DFT results

Fe6Si [R-3m] was studied in DFT-LDA (remark: doubtful: it includes the strain energy of another functional's geometry), where its formation energy per atom equals -0.21 eV/atom.
Within HSE, InGa2BN4 [R3m] is found to have a formation energy per atom of -0.16 eV/atom.
LuIn2 [P6/mmm] was studied in MACE-MPA-0 (machine-learned potential), where its formation energy per atom equals -0.32 eV/atom.
Sc4PtPd2Zn [R-3m] was studied in DFT-LDA (remark: doubtful: it includes the strain energy of another functional's geometry), where its formation energy per atom equals -0.86 eV/atom.